OH-terminated amorphous SiO2 (4.1 OH nm⁻²), gain peak (mostly the antisymmetric Si-O stretch of O bonded to two Si) in the infrared difference spectrum (after less before, reacting groups only, field normal to the surface, 20 cm-1 line width) of the step O-H* + SiHCl3 → O-SiHCl2* + HCl, cell area 1.5 nm² / r²SCAN+rVV10 (remark: such values missed their lab check in r2SCAN+rVV10; one small patch, and a learned potential made the glass; the product may have lower forms) / harmonic frequency 1146 1/cm
Si30B8O72 glass (a borosilicate with cation ratio B:Si = 4:15), reaction B-O + NH3 → B-NH2 + H-O of one molecule with one B-O bond, at one 1.36 Å bond picked as typical, with the attacked B bonded to 3 O, and the leaving O to 1 B and 1 Si at an angle of 125° to the bond, before the molecule comes / r²SCAN+rVV10 (remark: the glass is a bond-switching model) / net Bader charge of the boron atom under attack 2.42 e / Bader effective charge of the departing O atom -1.61 e
rocksalt-structured GaN with substitutional B at a cation fraction of 4.17%, stress-free, Ga46B2N48 SQS supercell, one configuration / r²SCAN+rVV10 (remark: not checked against measurements) / a-axis length 4.222 Å
body-centered cubic Mo(211) covered by a thin melt-quenched Si3N4 overlayer, layer coverage 48 nm⁻², mean over 2 configurations, surface supercell area 146 Å² / LAK + Boltzmann transport (remark: the same calculation in r2SCAN missed its lab check; a learned potential made the layer) / diffuse scattering fraction 1 - p (0 for specular scattering) 0.738 / direction-averaged (ρ − ρ_bulk)·d per surface of a thick film 8.75 μΩ cm nm / resistivity size-effect coefficient per surface, Δρ × t, thick-film limit, transport along [1-1-1] 7.54 μΩ cm nm / resistivity size-effect coefficient per surface, Δρ × t, thick-film limit, transport along [01-1] 9.95 μΩ cm nm
gas-phase dissociation BF3(PMe3) → BF2(PMe3) + F / ωB97M-V//ωB97X-D3(BJ) (remark: not checked against measurements) / BDE at 0 K 6.98 eV
amorphous Ga2O3 (a-Ga2O3), O atom (bonded to 3 Ga; 3.31 Å from the defect) (the lower in coupling of 2 such) at an O vacancy holding one H (charge -1; as H on metal; the missing O was bonded to 3 Ga; nearest metals Ga at 1.7 Å, Ga at 1.9 Å, Ga at 2.3 Å, Ga at 3.4 Å and Ga at 3.6 Å) / r2SCAN (remark: such values missed their lab check; a learned potential made the glass; metals trap two of the electrons, and in HSE06 such forms are almost never as stable as charge +1) / C_Q(¹⁷O) 5.29 MHz / asymmetry parameter η of the electric field gradient tensor 0.53
amorphous In-Ga-Zn oxide (In:Ga:Zn = 1:1:2), O atom (neighbours Ga at 1.84 Å (which has 5 O), Zn at 1.98 Å (4 O), In at 2.11 Å (5 O), In at 2.35 Å (6 O)), defect-free, quenched sample 3 / HSE06 ΔSCF on r²SCAN geometries (remark: not checked against measurements; a learned potential made the glass) / ΔBE(O 1s) relative to the O mean in the defect-free film -0.06 eV
gas-phase dissociative electron attachment e⁻ + SnMe3(NSi2H6) → SnMe3 + NSi2H6⁻ / B2GP-PLYP-D3(BJ)//ωB97X-D3(BJ) (remark: not checked against measurements) / thermodynamic threshold energy at 0 K 0.95 eV